rev-vdW-DF2 run on NbMoGe2Si2 (Amm2) finished: cell volume per atom = 15.3 Å3/atom